Computed values

crystal  symmetry  system  method  result
SrMgIn3  I-4m2  -  SCAN+rVV10  density of states within about 0.4 eV of the Fermi level 0.259 states/eV per atom
V2Ta3Nb2C7  R3m  -  LDA  density of states within about 0.4 eV of the Fermi level 0.405 states/eV per atom
Ag2CuSnTe4  I-42m  neutral Sn-on-Cu antisite defect, 32-atom supercell  r2SCAN  density of states within about 0.4 eV of the Fermi level 0.282 states/eV per atom
Au4Ga3Sn3  P3m1  neutral Au vacancy (site 1 of 4), 40-atom cell  PBEsol  density of states within about 0.4 eV of the Fermi level 0.367 states/eV per atom
FeAl2B2  P4/mbm  neutral B-on-Fe antisite defect, 40-atom supercell  r2SCAN  density of states within about 0.4 eV of the Fermi level 0.262 states/eV per atom; spin polarisation near the Fermi level 3.09 %; net spin moment of the cell 3.913 μB; largest spin moment on one atom 0.953 μB
Ga2AlN2P  P3m1  neutral Ga vacancy (next to 1 N), 24-atom cell  LDA  density of states within about 0.4 eV of the Fermi level 0.148 states/eV per atom
Hf3Zr3Ti2N8  Cm  neutral Zr-on-Ti antisite defect (site 2 of 2), 48-atom supercell  v2-sregTM  density of states within about 0.4 eV of the Fermi level 0.357 states/eV per atom
Bi4P3Se  Pm  -  LDA  density of states within about 0.4 eV of the Fermi level 0.383 states/eV per atom